Calculated properties

r2SCAN with semicore states predicts that a Zn atom (bonded to 4 O at 1.91 to 2.03 Å) in a-InGaZnO4 model prepared by cooling at 270 K/ps (melt-quench model no. 7, without defects) (remark: such values missed their lab check; a learned potential made the glass) has a C_Q(⁶⁷Zn) of 19.2 MHz.